| compound | space group | functional | result |
|---|---|---|---|
| CaLa2Mg2 | Cmcm | r²SCAN | (ρλ)_max (worst transport axis) 39.6 ×10⁻¹⁶ Ω m²; transport spin polarization -8 % |
| IrPZr | Pnma, no. 62 | r²SCAN | (ρλ)_max (worst transport axis) 108 ×10⁻¹⁶ Ω m² |
| Cr2MoPt8 | C2/m, no. 12 | r²SCAN | (ρλ)_max (worst transport axis) 25.0 ×10⁻¹⁶ Ω m² |
| PdRhSb | P4/nmm, no. 129 | r²SCAN | (ρλ)_max (worst transport axis) 41.9 ×10⁻¹⁶ Ω m² |